* Si, Zn_Si center, charge 0, spin 1, about C3v symmetry, nucleus: Si with 4 Si at 2.36 to 2.37 Å, 5.94 Å from the atom with the most spin, mean of 6 alike: r²SCAN on HSE06 geometries (remark: the ground state is unsure; sensitive to the k-mesh; the isotropic part lacks core polarization) ²⁹Si isotropic hf coupling (Axx + Ayy + Azz)/3 -7.19 MHz, anisotropic HF interaction constant b for ²⁹Si (defined by A∥ = a + 2b) -2.23 MHz